The recoil ejection of Br from the surface of Si(100)(2×1) with H–Si–Si–H dimers after replacement of H by Br to a coverage of 3.4 × 10¹⁴ atoms/cm² (topmost Br, bonded to 1 surface Si atom, initial velocity along the outward normal, 1.18 nm² supercell, T = 0 K) was studied in HSE06 on r2SCAN geometries (remark: the same calculation in r2SCAN missed its lab check on differences between elements' cohesive energies), where its energy cost of removing a neutral bromine atom with all atomic positions fixed equals 3.60 eV.